First-principles data

With rev-vdW-DF2//r2SCAN+rVV10, we obtain for the ligand transfer O* + COF2 → O-COF* + F*, which hands F to a top Si atom (originally bonded to 4 O) on amorphous SiO₂ presenting 1.4 free OH per nm² (periodic surface cell, 1.45 nm² in area) (remark: not checked against measurements; one patch of a glass that a learned potential made; the site is in a strained three-membered ring; the surface is metastable, as it has a lower form) an activation barrier relative to the adsorbed state of 1.21 eV, an ETS relative to the separated reactants of 0.90 eV, a reverse activation barrier, Ea,rev of 2.88 eV and an effective activation energy Ea,eff (largest uphill climb from any state to a later one) of 1.21 eV.